Computed values

Q: What does DFT-PBEsol give for the NbWO4(100) surface (Cmmm) (3.5 Å film)?
A: The γ_surf is 1.5 J/m2.